Simulation summary

Within DFT (r2SCAN), PrGa [Cmcm] is found to have a nearest neighbours (Ga–Ga) of 2.62 Å and a nearest neighbours (Pr–Ga) of 3.19 Å.

Within r2SCAN+rVV10, BaAuSnTe3 [P21/m] is found to have a nearest neighbours (Au–Te) of 2.70 Å, a nearest neighbours (Sn–Te) of 3.00 Å and a nearest neighbours (Ba–Au) of 3.39 Å.

Ti8NiSb2 [C2/m] was studied in DFT (r2SCAN), where its nearest neighbours (Ti–Ni) equals 2.41 Å, its nearest neighbours (Ti–Ti) equals 2.55 Å and its nearest neighbours (Ti–Sb) equals 2.80 Å.

Within DFT (r2SCAN), BaCr2S3 [#63] is found to have a nearest neighbours (Cr–S) of 2.30 Å and a nearest neighbours (Ba–S) of 3.32 Å.